Calculated properties

formula; space group; theory; volume [Å³ per atom]
GaInP2 (gallium indium phosphide); P3m1; PET-OMAD-S (machine-learned potential); 22.8